Crystal	Space group	Method	Shear modulus of elasticity [GPa]	Young modulus [GPa]	lab value
Sr2CuFeO6	P4/mmm	r2SCAN	91	229	-
Mg4RhAg3	P4/mmm	r2SCAN+rVV10	43	110	-
TcCo5Al2	I4/mmm	r2SCAN	100	256	-
ScP3O9	P-1	r2SCAN	27	57	-
ScIrSb	F-43m	r2SCAN+rVV10	57	150	-
Ir7Sn4B3	P63/m	r2SCAN	85	225	-
GeAs2Te4	R3m	r2SCAN+rVV10	24	59	-
SrZn4Ge3	P4/mmm	r2SCAN	32	82	-
Ni8Ge	I4/mmm	r2SCAN	91	238	-
MgMo2O4	Fd-3m	r2SCAN+U+rVV10	41	113	-
MoPt2-type VNi2	-	r2SCAN	95	250	-
Nb3Mo3Al2	R32	r2SCAN	92	240	-
Rb8Li8Mg7FeO16	Cm	r2SCAN	28	73	-
Hf4BN2	Cmcm	r2SCAN+rVV10	133	332	-
ScIn3Se6	R3	r2SCAN	22	60	-
Na2Te4O9	P-1	r2SCAN	18	44	-
LiPbI3	R-3	r2SCAN	7	17	-
Ta2CrB2	P4/mbm	PBEsol	222	533	-
Ra6VO8	Fm-3m	r2SCAN	35	90	-
CuAs2O6	C2/m	r2SCAN	57	152	-
Fe3Zn	Cmmm	r2SCAN	68	179	-
La3BiO6	Cmcm	r2SCAN	37	96	-
greenockite (CdS)	-	r2SCAN+rVV10	16	44	shear modulus 15 GPa (hexagonal, 293 K, polycrystal average from single-crystal data), Young's modulus 45 GPa
CuBe2GaSe4	I-4	r2SCAN+rVV10	43	110	-
Hg4CdTeSe4	I-4m2	PBEsol	14	38	-
Cs3PrSb2O6	P-3m1	r2SCAN	22	55	-
ThCo3Si2	P6/mmm	r2SCAN	85	218	-
Mg2PtSn	P63/mmc	r2SCAN	41	108	-
BaPd2In3	Cmcm	r2SCAN	24	65	-
TmAgTe2	P3m1	r2SCAN+rVV10	13	36	-
Ti2SnO5	P21/m	r2SCAN	34	80	-
Sc3AlO6	R-3	r2SCAN+rVV10	95	247	-